Crystal	Symmetry	Case	Functional	Remark	Result
hexafluorobutadiene adsorbed on amorphous SiO2 with 4.1 OH per nm²	-	coverage 0.69 per nm², intact	RPBE-D3//r2SCAN+rVV10	the same calculation in r2SCAN+rVV10 missed its lab check; one small patch, and a learned potential made the glass; the surface is metastable, as it has a lower form	adsorption energy (negative if bound) -0.52 eV
t-phase Hf₀.₅Zr₀.₅O₂ (P42/nmc) with 18.8% Sc (cation-site basis) and 4.69% compensating O vacancies (O-site basis)	-	unstressed, disorder represented by a single Hf₁₃Zr₁₃Sc₆O₆₁ quasirandom cell	HSE06	the same calculation in r2SCAN+rVV10 missed its lab check; the tetragonal cell is distorted, and is tetragonal only on average; nearer to cubic than to tetragonal	mean static permittivity (at fixed strain) 32.5; lowest principal static permittivity (at fixed strain) 25.3; middle principal static permittivity (at fixed strain) 28.1; highest principal static permittivity (at fixed strain) 44.2
chlorine-covered silicon (001)-2×1 surface with its in-plane lattice parameter changed by −1.5%	-	reaction SiH4(g) + Cl* → H* + SiH3Cl(g) (exchange with a surface group; the two bonds swap partners) at a surface Si atom, surface cell area 2.29 nm²	HSE06-D3(BJ)//r2SCAN+rVV10	not checked against measurements	activation barrier (from the adsorbed state) 1.58 eV; transition-state energy (relative to the separated reactants) 1.40 eV; reverse barrier (from the adsorbed products) 1.30 eV
loss of a C atom from CH₂C(C)C(C)CHCHCC* to the Ru(0001) surface, leaving CH₂C(C)C(C)CHCHC* + C*	-	-	rev-vdW-DF2	-	C-C distance in the transition state (breaking bond) 1.99 Å; magnitude of the transition state's imaginary frequency (rigid slab) 377 cm-1; net Bader charge on the adsorbate in the transition state -1.86 e; zero-point correction to the forward barrier -0.04 eV
otherwise H-covered 4H-SiC(000-1) with bilayer steps	-	reaction CH3* + H* → CH2* + H2(g) (elimination from an adsorbed fragment; the group's H leaves with the other site's H, and its C atom bonds to that site) at an atom of a step's edge and the lower terrace's nearest (Si-CH3 and C-H), 2.62 nm² cell	r2SCAN+rVV10	-	H-H distance at the transition state (a bond that the reaction forms) 0.78 Å; C-C distance at the transition state (a bond that the reaction forms) 3.72 Å; C-H distance at the transition state (a bond that the reaction breaks, shorter of two) 1.89 Å; C-H distance at the transition state (a bond that the reaction breaks, longer of two) 2.12 Å; lower bound on the transition state's imaginary frequency 635 cm-1
(111) surface of TiN with a full oxygen overlayer where the next nitrogen layer would lie and hydrogen on every third oxygen atom	-	surface Ti atom (bonded to 2 O and 3 N, and to O of the adsorbate; 1.1 Å below the adsorbate-free surface's top heavy atom; one of 3 alike) beside reacted OH (split into O (on Ti) and H2O (with OH from the slab, with no bond to the surface)), coverage = 1.08/nm2	RPBE ΔSCF on r2SCAN+rVV10 geometries	its lab check passed, but had no case like this; an idealized termination; other products may be lower	core-level Ti 2p3/2 binding-energy shift (relative to the substrate's own line) 0.57 eV
vacancy-compensated Sc-doped Pca2₁ Hf₀.₅Zr₀.₅O₂, Sc on 6.25% of cation sites and vacancies on 1.56% of O sites	-	film orientation (111), biaxial strain +2%, alloy model: one Hf₁₅Zr₁₅Sc₂O₆₃ SQS, domain state: single, tensor axes: 1 = long axis, 3 = P direction from the fluorite reference	r2SCAN+rVV10	not checked against measurements	piezoelectric constant e33 -1.22 C/m²; piezoelectric constant e31 -2.20 C/m²; piezoelectric constant e32 -1.76 C/m²; piezoelectric constant e15 -0.32 C/m²; piezoelectric constant e24 0.72 C/m²
α-MoO₃ (010), clean surface	-	ligand transfer O* + BBr3 → O-BBr2* + Br*, which hands Br to a top Mo atom (originally bonded to 6 O), surface unit cell of 1.29 nm²	RPBE//r2SCAN+rVV10	not checked against measurements; a higher saddle may lie on the way; its electronic state is in doubt; the slab may be too thin	activation barrier (from the adsorbed state) 0.71 eV; overall barrier (largest rise from any state to a later one) 1.47 eV
Cu₂O(100) with 5.6 bridging OH per 100 Å² (model for the native oxide on copper)	-	MoOF4 adsorbed, 1.43 nm² surface unit cell	transition-state theory on optB88-vdW//r2SCAN+rVV10	not checked against measurements; an electron probably moves on adsorption	Arrhenius activation energy of molecular desorption (250 °C) 1.42 eV; log10 of the rate constant of molecular desorption in s⁻¹ (150 °C) 0.2; log10 of the rate constant of molecular desorption in s⁻¹ (250 °C) 3.4; log10 of the rate constant of molecular desorption in s⁻¹ (350 °C) 5.6; log10 of the rate constant of molecular desorption in s⁻¹ (450 °C) 7.2
gas-phase reaction AlF₃ + CH₃OH → Al(CH₃O)F₂ + HF	-	-	PW6B95-D3(BJ)//ωB97X-D3(BJ)	-	reaction enthalpy at 298 K 41.0 kJ/mol
polar orthorhombic (Pca21) ZrO2 with La on 3.12% of the cation sites and F on 1.56% of the anion sites	-	stress-free, one quasi-random Zr31LaO63F cell	r2SCAN+rVV10	not checked against measurements	lattice constant a 5.287 Å; lattice constant b 5.083 Å; lattice constant c 5.106 Å
gallium nitride	P6₃mc	ordered alloy formed by replacing 1 out of every 6 Ga atoms with Sc, WZ structure, P31m Ga₅ScN₆ cell, charge state q = 0, tension ∥ [0001], other σ_ij = 0	RPBE	-	true tensile stress (at 13.8% tensile strain) 22.8 GPa; true tensile stress (at 15% tensile strain) 20.2 GPa
InGaZnO₄:Sc (R3m, 25% substitution on the Zn site, [Sc] = 3.1×10²¹ cm⁻³)	-	crystal with separate Ga and Zn layers, neutral dopants in a periodic supercell, undoped r2SCAN lattice parameters, without SOC	r2SCAN	not checked against measurements	band velocity relative to the undoped band's (corrected for the array's band folding, at the Fermi surface) 1; spectral weight kept by the unfolded band (at the Fermi surface) 97 %; share of the band on Sc (at the Fermi surface) 1.3 %; share of the band on the replaced atom before doping (at the Fermi surface) 1.9 %
the fourth intermediate in the aqueous cleavage of the Si-N bond of Si(NHSiH3)2(NH2)-NH2 (a cluster model of silicon nitride) by water (helped by H3PO4)	-	3 further explicit waters, etchant at 1 mol/L, associative path; at this point: adduct	ωB97M-V/SMD//B3LYP-D4	-	Si-N Wiberg bond order (bond to the leaving group) 0.46; intrinsic atomic orbital charge on the central Si 1.69 e; intrinsic atomic orbital charge on the leaving N -0.75 e
Mo(110)/a-SiO₂/Mo(110) stack with 1.8 extra O atoms per nm²	-	model's only Si atom bonded to four Mo and two O in the amorphous SiO2 in a stack	PBEsol on r2SCAN geometries	atoms' shifts narrowly missed their lab check; one small model of the interface; the stack has a lower, rebuilt form; the shift's zero is unsure by a few tenths of an eV; the frozen core made Si's shifts 12% too large in test molecules	initial-state Si 2p binding-energy shift (relative to the mean line 3 to 5.5 Å from the metal in the amorphous SiO2) -0.88 eV
aqueous equilibrium [MnF5]²⁻ + F⁻ ⇌ [MnF6]³⁻	-	-	PBE0-D3(BJ)/SMD//B3LYP-D4 with no outer waters	the same calculation in ωB97M-V/SMD missed its lab check; the method's mean absolute error on like measurements is 8.8 log units	log10 of the binding constant at 25 °C -0.8
cyclo[CH₂CH₂CH₂CH₂CH](ads) on Ni(111)	-	-	rev-vdW-DF2	-	net Bader charge on the adsorbate -0.21 e; work function change on adsorption (one adsorbate per 0.85 nm²) -1.22 eV; highest harmonic wavenumber of the adsorbate 2997 cm-1
AA-stacked bilayer WSe₂ (parallel, AbA AbA)	-	biaxially strained by -4%, stacking written from the bottom layer up, anion sites capitalized	rev-vdW-DF2	not checked against measurements; sensitive to the choice of valence shells	energy relative to AbA BcB stacking 62.52 meV per unit cell; interlayer spacing between the facing atomic planes 3.793 Å
a-Ga-Zn-O (cation ratio Ga:Zn = 2:1)	-	O atom (neighbours Ga at 1.83 Å (which has 3 O), Ga at 1.89 Å (4 O), Zn at 2.13 Å (4 O); 3.15 Å from the defect) at an O vacancy holding one H (charge 0; as H on metal; the missing O was bonded to 3 Ga; nearest metals Ga at 1.7 Å, Ga at 1.9 Å, Ga at 2.2 Å, Zn at 3.1 Å and Ga at 3.1 Å)	r2SCAN	not checked against measurements; a learned potential made the glass; this form is never the stable one in HSE06	isotropic ¹⁷O hyperfine coupling -39.4 MHz; principal ¹⁷O hyperfine value (smallest in size) -30.8 MHz; principal ¹⁷O hyperfine value (middle in size) -30.9 MHz; principal ¹⁷O hyperfine value (largest in size) -56.5 MHz
silicon (space group Fd-3m) substitutionally doped with arsenic to 3.9×10²⁰ atoms/cm³ (0.781 atomic percent)	-	neutral dopants in a periodic supercell, undoped r2SCAN lattice parameters, without SOC	TASK on r2SCAN geometries	not checked against measurements	Fermi level above the conduction band edge 0.160 eV
gaseous WHCl2	-	name: dichlorohydridotungsten	ωB97X-D3(BJ)	-	Hirshfeld charge on the W atom 0.40 e; Hirshfeld charge on the H atom -0.10 e; Hirshfeld charge on each Cl atom -0.15 e; Hirshfeld spin population on the W atom 2.76; Hirshfeld spin population on the H atom 0.02; Hirshfeld spin population on each Cl atom 0.11
Cd₁₁Ba	I4₁/amd	relaxed using the r2SCAN functional	LAK + Boltzmann transport with a constant relaxation time	the same calculation in r2SCAN missed its lab check on Hall coefficients for a constant mean free path; the mean Hall coefficient's sign depends on the scattering that is assumed	ordinary weak-field Hall coefficient at 295 K (negative if electron-like) (field along a) -2.26 ×10⁻¹⁰ m³/C; ordinary weak-field Hall coefficient at 295 K (negative if electron-like) (field along c) -3.87 ×10⁻¹⁰ m³/C; ordinary weak-field Hall coefficient at 295 K (negative if electron-like) (averaged over directions) -2.80 ×10⁻¹⁰ m³/C
bare W(110) surface	-	reaction Mo(CO)6 → Mo(CO)5* + CO* at a full inhibitor layer of pyrrole (bound by pyrrole → C4H4N* + ½ H2; 4.7 per nm²), less one molecule per cell,, 1.48 nm² surface unit cell	rev-vdW-DF2//r2SCAN+rVV10	not checked against measurements; from a constrained structure, not a true saddle	transition-state energy (relative to the separated reactants) -0.22 eV; activation barrier (from the adsorbed state) 0.53 eV; shift of the transition-state energy by the inhibitor (inhibited less uninhibited surface, each at its best site) 4.63 eV
decomposition of surface-bound SiCl₂N(CH₃)₂ to SiClN(CH₃)₂* and Cl* on Ru/Si-terminated CsCl-type RuSi (110)	-	-	r2SCAN+rVV10//rev-vdW-DF2	the same calculation in rev-vdW-DF2 missed its lab check	activation barrier from the adsorbed reactant 0.59 eV